## InGaZnO<sub>4</sub> in a low-density amorphous state at 5.53 g/cm³, O atom (bonded to 1 In and 2 Ga; 3.79 Å from the defect) at interstitial H (charge -1; as a hydroxyl; nearest metals Ga at 2.4 Å, Zn at 2.5 Å, In at 3.1 Å, Ga at 3.4 Å and Zn at 3.6 Å)
r²SCAN results
remark: not checked against measurements; a learned potential made the glass; metals trap two of the electrons, and in HSE06 such forms are almost never as stable as charge +1; includes a lasting rearrangement of the glass; without the cell's charged background, about 0.2 eV higher per unit of positive charge; with the core hole its sign may differ
initial-state O 1s core-level binding energy shift relative to the O average in the defect-free film: 0.08 eV
initial-state O 1s core-level shift (CLS) from the same atom's binding energy in the pristine structure: 0.01 eV

## HfCl<sub>4</sub> on Si(100)-(2×1) where every dimer carries one NH<sub>2</sub> on one atom and one H on the other, the NH<sub>2</sub> always on the same side of the row, coverage 0.85 per nm², intact
ωB97M-V//r²SCAN+rVV10 results
remark: not checked against measurements
binding energy to the surface (negative if bound): -2.06 eV

## HfO<sub>2</sub> with an amorphous structure, reaction Hf-O + H2 → Hf-H + H-O of one molecule with one Hf-O bond, mean over 3 typical bonds
rev-vdW-DF2 on r²SCAN+rVV10 geometries results
remark: barely checked against measurements; a learned potential made the glass; probably about 0.2 eV too low, to judge by coupled cluster on molecules; the search is unsure in glasses with a metal; at some sites the attacked bond doesn't fully break; at some sites a higher saddle may lie on the way
transition-state energy relative to the gas-phase molecule and pristine glass: 2.34 eV

## addition channel of the gas-phase MoO<sub>2</sub>Br<sub>2</sub> + SiH<sub>4</sub> reaction leading to MoO(SiH<sub>3</sub>)(OH)Br<sub>2</sub>
CCSD(T)//ωB97X-D3(BJ) results
remark: not checked against measurements
ΔH<sub>rxn</sub> at 298 K: 45.9 kJ mol⁻¹

## MoOCl4 adsorbed on hydroxylated monoclinic ZrO2(-111), with 4.5 bridging OH per nm², coverage 0.75 per nm², intact
RPA@PBEsol//r²SCAN+rVV10 results
remark: not checked against measurements; a bond of the surface opens
binding energy to the surface (negative if bound): -2.28 eV

## bare C54-TiSi2(001), surface Si atom (bonded to 4 Ti and 2 Si, and to Mg of the adsorbate; level with the adsorbate-free surface's top heavy atom; one of 2 alike) beside intact adsorbed MgCp2, coverage 0.64 per nm²
r²SCAN ΔSCF on r²SCAN+rVV10 geometries results
remark: its lab check passed, but had no case like this; the thin slab distorts; the surface is metastable, as it has a lower form; partly dissociated, with a bond stretched by over 18%
Fermi-referenced Si 2p3/2 XPS binding energy calibrated to a single measured peak: 99.08 eV
E<sub>B</sub>(Si 2p3/2) − E<sub>B</sub>(substrate Si 2p3/2): 0.10 eV
Si 2p3/2 XPS shift due to initial-state effects, measured from the substrate's own peak: 0.32 eV
Si 2p3/2 final-state shift vs. the substrate line: -0.22 eV

## Sr-doped, O-deficient tetragonal HfO<sub>2</sub> (P42/nmc) with Sr on 3.12% of cation sites and compensating vacancies on 1.56% of O sites, stress-free, one quasi-random Hf31SrO63 cell
r²SCAN results
remark: not checked against measurements; the tetragonal cell is distorted, and is tetragonal only on average
smallest of the three pseudocubic lattice parameters: 5.094 Å
intermediate pseudocubic lattice parameter: 5.099 Å
longest cell edge in the pseudocubic setting: 5.191 Å

## Ni<sub>3</sub>Si (Pm-3m, No. 221), interstitial H (H<sub>i</sub>) diffusion, at the highest saddle for diffusion in three dimensions, H next to 2 Ni and 1 Si
r²SCAN results
Bader charge on H: -0.34 e
volume of the H atom's Bader basin: 3.0 Å³